First-principles data

An O atom (bonded to 3 In at 2.08 to 2.13 Å) in low-density a-InGaZnO4 (ρ = 5.53 g/cm³) (pristine, quenched model 8) was studied in r²SCAN (remark: such values missed their lab check; a learned potential made the glass), where its oxygen-17 quadrupolar coupling C_Q equals 3.87 MHz and its asymmetry parameter of the nuclear quadrupole interaction equals 0.66.